Computed values

## orthorhombic CrN (chromium mononitride) (Immm), (011) surface, terminated by a half-occupied layer of N, with Cr beneath, from the bulk band edges
HSE06 results
conduction band minimum below the vacuum level: 5.26 eV

## monoclinic Mg1 O6 Sr2 Te1 (C2/m), point defect V_{Te}
r2SCAN with HSE06 band edges results
number of unpaired electrons in the -5 charge state: 1
number of unpaired electrons in the -6 charge state: 0.00

## tetragonal PtS (platinum monosulfide) (P4₂/m), point defect Liᵢ
HSE06 results
(+/0) thermodynamic transition level above the valence band edge: 1.21 eV
(+/0) thermodynamic transition level below the conduction band edge: 0.04 eV

## monoclinic Hf1 S1 Se2(101̄) slab (P2₁/m), S-terminated, with 2 Se beneath
r2SCAN+rVV10 results
ESS − EV (filled surface states): 0.19 eV
direction-averaged surface stress (tensile positive): 0.0 N/m

## tetragonal Ag1 Mg3 Sr4(001) slab (P4/mmm), terminated by a half-occupied layer of Ag, with Sr beneath
r²SCAN results
E_vac − EF: 3.31 eV

## alpha-quartz germanium oxide, N_{O}–N_{O}
r²SCAN results
Eb for (N_{O}-N_{O})⁺ from N_{O}⁰ + N_{O}⁺ (positive means attraction): 2.64 eV
Eb for (N_{O}-N_{O})⁰ from N_{O}⁰ + N_{O}⁰ (positive means attraction): 0.92 eV
Eb for (N_{O}-N_{O})²⁻ from N_{O}⁻ + N_{O}⁻ (positive means attraction): -0.51 eV

## orthorhombic Nb1 Pt1(100) slab (Pmma), Nb1 Pt1-terminated, with Nb1 Pt1 beneath
r²SCAN results
E_vac − EF: 4.67 eV

## olivine-type Mg₂GeSe₄, point defect Mg_{Ge}
HSE06 results
(2+/0) thermodynamic transition level above the valence band edge: 0.72 eV
(2+/0) thermodynamic transition level below the conduction band edge: 1.71 eV
(0/2−) thermodynamic transition level above the valence band edge: 0.88 eV
(0/2−) thermodynamic transition level below the conduction band edge: 1.55 eV

## tetragonal Co2 K6 O5(111) slab (P4₂/mnm), K-terminated, with K and 2 K beneath, from the bulk band edges
HSE06 results
conduction band minimum below the vacuum level: -0.32 eV

## tetragonal Ba2 Se2 Te1 (I4/mmm), point defect P_{Se}
HSE06 results
(+/0) thermodynamic transition level above the valence band edge: 0.25 eV
(+/0) thermodynamic transition level below the conduction band edge: 1.72 eV
(0/−) thermodynamic transition level above the valence band edge: 0.61 eV
(0/−) thermodynamic transition level below the conduction band edge: 1.35 eV

## monoclinic C3 Mo2 Ta2(001) slab (C2/m), Mo-terminated, with C beneath
r²SCAN results
direction-averaged surface stress (tensile positive): 0.8 N/m

## tetragonal sodium aluminium hydride(101) slab, Na-terminated, with H beneath, from the bulk band edges
HSE06 results
ionization energy: 6.43 eV